## GePdPtSi [Pmn2_1], (100) surface, 7.1 Å thick
GGA-PBEsol results
electronic DOS in a window of about ±0.2 eV centered on the Fermi energy: 0.392 states/eV per atom

## Bi2SeTe [R-3m], (11-20) surface, 7.0 Å thick
PBEsol+D3 results
electronic DOS in a window of about ±0.2 eV centered on the Fermi energy: 0.617 states/eV per atom

## Se4SnTi [C2/m]
PBE+D3(BJ) results
electronic DOS in a window of about ±0.2 eV centered on the Fermi energy: 0.338 states/eV per atom

## Ag [C2/m], (100) surface, 5.9 Å thick
SCC-DFTB (tight binding) results
electronic DOS in a window of about ±0.2 eV centered on the Fermi energy: 0.363 states/eV per atom

## Pd4Co2Si3 [Amm2]
GGA-PBE results
electronic DOS in a window of about ±0.2 eV centered on the Fermi energy: 0.583 states/eV per atom
electron spin polarization in an energy window around EF: -22.67 %
maximum local spin moment: 0.410 Bohr magnetons

## Pt2GeSi [P21/m]
GGA-PBE results
electronic DOS in a window of about ±0.2 eV centered on the Fermi energy: 0.262 states/eV per atom

## Al2Co2Ti [I4mm], (110) surface, 4.0 Å thick
revPBE results
electronic DOS in a window of about ±0.2 eV centered on the Fermi energy: 0.996 states/eV per atom

## Ga2NbSb2Sc [Amm2]
GGA-PBEsol results
electronic DOS in a window of about ±0.2 eV centered on the Fermi energy: 0.356 states/eV per atom

## BW2 [I4/mcm], (101) surface, 7.2 Å thick
GGA-PBEsol results
electronic DOS in a window of about ±0.2 eV centered on the Fermi energy: 0.558 states/eV per atom

## Ge [P6_3/mmc]
r2SCAN+SOC results
electronic DOS in a window of about ±0.2 eV centered on the Fermi energy: 0.415 states/eV per atom
mean magnitude of the group velocity on the Fermi surface: 13.03 10⁵ m/s

## MgPtScSi [P6_3mc], (10-10) surface, 11.2 Å thick
GGA-PBEsol results
electronic DOS in a window of about ±0.2 eV centered on the Fermi energy: 0.377 states/eV per atom

## WN [P63mc], (11-20) surface, 4.3 Å film
GGA-PBEsol results
electronic DOS in a window of about ±0.2 eV centered on the Fermi energy: 0.302 states/eV per atom